formula, case, method, remark, adsorption energy E_ads before reaction (negative = exothermic) [eV], energy of the product state with respect to the non-interacting reactants [eV]
α-quartz SiO₂(10-10) with 7.6 vicinal silanols per nm², "etch step (*O)3Si(OH) + HF(g) → (*O)2SiF(OH) + *OH (HF breaking the Si-O back bond, with a neighbouring group of the surface as the proton's relay), periodic slab with a lateral area of 1.31 nm²", HSE06-D3(BJ)//r2SCAN+rVV10 with a CCSD(T) cluster correction, not checked against measurements, -0.60, -0.07